First-principles data

ωB97M-V//r2SCAN+rVV10 gives tetrakis(dimethylamido)hafnium adsorbed on a full inhibitor layer of butyl(dimethylamino)dimethylsilane (bound by SiMe2(nBu)(NMe2) + H* → SiC6H15* + C2H7N; 2.5 per nm²), less one molecule per cell, on amorphous HfO2 with 6.7 OH/nm² (1.19 nm² cell) (remark: not checked against measurements; includes a rearrangement of the surface; one patch of a glass that a learned potential made) an E_ads of the molecule (negative = bound) of -0.85 eV.